Simulation summary

According to DFT-HSE06, an O-site vacancy neighboring B on the Si site (V_{O}–B_{Si}) in low quartz (silicon dioxide) (spin magnetic moments of 0 and 1 μB in charge states +1 and 0, respectively, metastable in charge state 0) (remark: one vibration describes it poorly; such values missed their lab check) has a SHR in charge state +1, from the geometry of charge state 0 of 83, an effective vibrational quantum ħΩ at charge +1 along the generalized coordinate Q between charge states +1 and 0 of 33 meV, an effective vibrational quantum ħΩ at charge 0 along the generalized coordinate Q between charge states +1 and 0 of 18 meV and an emission bandwidth at 0 K for hole capture by a center of charge 0 of 0.54 eV.
According to DFT-r2SCAN, a H interstitial defect neighboring Al on the Hf site (H_{i}–Al_{Hf}) in monoclinic hafnium dioxide (spin magnetic moments of 1 and 0 μB in charge states -1 and -2, respectively, metastable in charge state -1) (remark: one charge is never the lowest (negative U); it has rearranged away from the named sites; one vibration describes it poorly; such values missed their lab check) has a SHR in charge state -1, from the geometry of charge state -2 of 46, an effective vibrational quantum ħΩ at charge -1 along the generalized coordinate Q between charge states -1 and -2 of 28 meV, a SHR in charge state -2, from the geometry of charge state -1 of 45 and an effective vibrational quantum ħΩ at charge -2 along the generalized coordinate Q between charge states -1 and -2 of 38 meV.
At the DFT-r2SCAN level, Rh on the Zr site (Rh_{Zr}) in baddeleyite (zirconium oxide) (spin magnetic moments of 1 and 0 μB in charge states -4 and -5, respectively, metastable in charge state -5) (remark: one charge is never the lowest (negative U); it has rearranged away from the named sites; one vibration describes it poorly; one charge would lose its carrier to a band; such values missed their lab check) shows a SHR in charge state -4, from the geometry of charge state -5 of 73, an effective vibrational quantum ħΩ at charge -4 along the generalized coordinate Q between charge states -4 and -5 of 17 meV and an effective vibrational quantum ħΩ at charge -5 along the generalized coordinate Q between charge states -4 and -5 of 20 meV.
At the DFT-r2SCAN level, a N-on-Si antisite defect (N_{Si}) in β-trisilicon tetranitride (spin magnetic moments of 0 and 1 μB in charge states -3 and -4, respectively, metastable in charge state -3) (remark: a lower electronic state was found; one charge is never the lowest (negative U); the same atoms are lower as another defect; an unsure charge correction; one vibration describes it poorly; such values missed their lab check) shows a SHR in charge state -3, from the geometry of charge state -4 of 17, an effective vibrational quantum ħΩ at charge -3 along the generalized coordinate Q between charge states -3 and -4 of 53 meV, an effective vibrational quantum ħΩ at charge -4 along the generalized coordinate Q between charge states -3 and -4 of 55 meV and an emission bandwidth at 0 K for hole capture by a center of charge -4 of 0.45 eV.